HSE06 on r2SCAN geometries gives an O atom (neighbours Zn at 1.88 Å (which has 4 O), Zn at 1.92 Å (4 O), In at 2.27 Å (6 O), Zn at 2.47 Å (4 O); 2.57 Å from the defect) at an O vacancy holding one H (charge -1; as H on metal; the missing O was bonded to 4 Zn; nearest metals Zn at 1.1 Å, Zn at 1.6 Å, Zn at 2.2 Å, Zn at 3.2 Å and Zn at 3.3 Å) in amorphous InGaZnO_x (In/Ga/Zn molar ratio 1/1/4) (remark: such values missed their lab check; a learned potential made the glass; metals trap two of the electrons, and in HSE06 such forms are almost never as stable as charge +1; includes a lasting rearrangement of the glass) a quadrupole coupling C_Q of ¹⁷O of -1.09 MHz and a field-gradient asymmetry η of 0.47.
HSE06 on r2SCAN geometries gives an O atom (bonded to 2 In and 1 Zn; 3.37 Å from the defect) at an O vacancy holding one H (charge +1; as H on metal; the missing O was bonded to 3 In; nearest metals In at 2.1 Å, In at 2.1 Å, In at 2.6 Å, In at 3.3 Å and Zn at 3.5 Å) in amorphous In-Ga-Zn oxide (In:Ga:Zn = 2:1:2) (remark: such values missed their lab check; a learned potential made the glass) a quadrupole coupling C_Q of ¹⁷O of -3.35 MHz.
r²SCAN gives an O atom (bonded to 3 In; to 4 In without the defect; 2.29 Å from the defect) at interstitial H (charge +1; as a hydroxyl; nearest metals In at 2.5 Å, In at 2.6 Å, In at 2.7 Å, In at 2.9 Å and In at 3.1 Å) in amorphous In-Ga-Zn oxide (In:Ga:Zn = 10:1:1) (remark: such values missed their lab check; a learned potential made the glass; includes a lasting rearrangement of the glass) a quadrupole coupling C_Q of ¹⁷O of -2.72 MHz and a field-gradient asymmetry η of 0.21.
r²SCAN gives an O atom (bonded to 1 In, 1 Ga and 1 Zn at 1.82 to 2.09 Å) in amorphous InGaZnO4 of low density (5.53 g/cm³) (defect-free, quenched sample 5) (remark: such values missed their lab check; a learned potential made the glass) a quadrupole coupling C_Q of ¹⁷O of 4.17 MHz and a field-gradient asymmetry η of 0.80.